Calculated properties

* trigonal CaYPd2Sn2 [P-3m1]: GGA-PBEsol softest optical mode frequency at q = 0 (negative if unstable) 62.39 1/cm
* monoclinic In3AsS3 [Cm], biaxially strained by -1.5% in the (010) plane: GGA-PBEsol atomic volume 26.6 Å3/atom
* tetragonal Sc4AsO4 [I4/m]: MACE-MPA-0 (machine-learned potential) (remark: without LO-TO splitting) ω_max(Γ) 403 1/cm
* monoclinic ordered Ga0.4Al0.6Sb [Cm]: GGA-PBEsol theoretical VBM–CBM gap 0.77 eV
* rhombohedral GaAl3P3Sb [R3m]: HSE theoretical VBM–CBM gap 1.21 eV
* MgMn2NbO6 [P1]: optPBE-vdW magnetic moment 0.10 μ_B/atom
* diyttrium carbide electride, biaxially strained by +1.5% in the (10-10) plane: HSE theoretical VBM–CBM gap 0.00 eV; vs experiment: unstrained Y2C (R-3m): band gap = 0 eV (metallic, no gap)
* tetragonal ordered Zr0.75Ti0.25O2 [I-42m], biaxially strained by -0.8% in the (001) plane: revM06 theoretical E_g (direct) 7.512 eV
* cubic Fe (iron) [Fm-3m], ε_[111] = +1%, uniaxial: PET-OMat-S (machine-learned potential) strain energy 0.589 meV atom⁻¹, uniaxial stress (+ tensile, − compressive) 1.541 GPa
* cubic Nb2MoNi [Fm-3m], constrained to the Nb2MoRu lattice: GGA-PBEsol N(E) within ~0.2 eV of E_F 1.201 states/eV per atom, Fermi velocity averaged over the Fermi surface 3.202 10⁵ m/s, shear modulus (VRH average) 56.07 GPa, E_VRH 153.0 GPa, stiffness matrix element C11 239.8 GPa, stiffness matrix element C12 161.5 GPa
* triclinic Ga2In2Te5Se [P1]: HSE electron effective mass 0.15 m₀
* LaZn2GeSb [P4/nmm]: r²SCAN N(E) within ~0.2 eV of E_F 0.364 states/eV per atom
* HfZr2VN4 [Cm]: MACE-MPA-0 (machine-learned potential) formation enthalpy -1.55 eV per atom
* C4H12F4O2S2Pb2 [P-1], at 4.5 GPa: LDA (remark: doubtful) electron effective mass 1.64 m₀
* monoclinic Lu2Pd5PtSi [Cm]: r²SCAN theoretical VBM–CBM gap 0.00 eV
* cubic In2Ge2S7 [Fd-3m], at 8 GPa: PET-OMAD-S (machine-learned potential) atomic volume 18.6 Å3/atom